## monoclinic HfO2 (P21/c), S on O's site, on the O site with 3 Hf neighbours at a mean 2.08 Å, net spin 1 μB at charge +3 and 0 μB at charge +2
DD-r²SCAN results
remark: it has rearranged away from the named sites; one charge is never the lowest (negative U); the host also self-traps holes; such values missed their lab check
vertical emission energy for radiative capture of a hole by the defect in charge state +2: 0.08 eV
vertical optical ionization energy, hole to the valence band, initial charge state +3: 2.92 eV